{"compound": "Zr2TiGeO8", "space_group": "Cm", "system": "at 20 GPa", "method": "B3LYP", "calculated band gap [eV]": 5.40}